{"formula": "CsK₃Se₂", "sg": "#26", "xc": "r2SCAN+rVV10", "average partial charge on cesium by Bader partitioning [e]": 0.72, "average partial charge on potassium by Bader partitioning [e]": 0.77, "average partial charge on selenium by Bader partitioning [e]": -1.52}
{"formula": "gallosilicate bromide sodalite (BrGa₃Na₄O₁₂Si₃)", "xc": "r²SCAN", "average partial charge on sodium by Bader partitioning [e]": 0.89, "average partial charge on gallium by Bader partitioning [e]": 2.00, "average partial charge on silicon by Bader partitioning [e]": 3.33, "average partial charge on oxygen by Bader partitioning [e]": -1.56, "average partial charge on bromine by Bader partitioning [e]": -0.86}
{"formula": "LaScZnAl", "sg": "F-43m", "xc": "r²SCAN", "average partial charge on lanthanum by Bader partitioning [e]": 1.04, "average partial charge on scandium by Bader partitioning [e]": 1.38, "average partial charge on zinc by Bader partitioning [e]": -0.99, "average partial charge on aluminum by Bader partitioning [e]": -1.43}
{"formula": "Mg3Ag4Al2", "sg": "C2/m", "xc": "r²SCAN", "average partial charge on magnesium by Bader partitioning [e]": 1.57, "average partial charge on silver by Bader partitioning [e]": -1.47, "average partial charge on aluminum by Bader partitioning [e]": 0.59}
{"formula": "Al₃Ga₂Mg", "sg": "#12", "xc": "r²SCAN", "average partial charge on magnesium by Bader partitioning [e]": 1.53, "average partial charge on gallium by Bader partitioning [e]": -1.16, "average partial charge on aluminum by Bader partitioning [e]": 0.26}
{"formula": "Ti2MoNi", "sg": "Fm-3m", "xc": "r²SCAN", "average partial charge on titanium by Bader partitioning [e]": 1.21, "average partial charge on molybdenum by Bader partitioning [e]": -1.16, "average partial charge on nickel by Bader partitioning [e]": -1.27}
{"formula": "AuBr₃Cl₂Rb₆", "sg": "#12", "xc": "r2SCAN+rVV10", "average partial charge on rubidium by Bader partitioning [e]": 0.83, "average partial charge on gold by Bader partitioning [e]": -0.78, "average partial charge on bromine by Bader partitioning [e]": -0.83, "average partial charge on chlorine by Bader partitioning [e]": -0.86}
{"formula": "Ti4Ni3Ga", "sg": "R-3m", "xc": "r²SCAN", "average partial charge on titanium by Bader partitioning [e]": 1.24, "average partial charge on nickel by Bader partitioning [e]": -1.36, "average partial charge on gallium by Bader partitioning [e]": -0.86}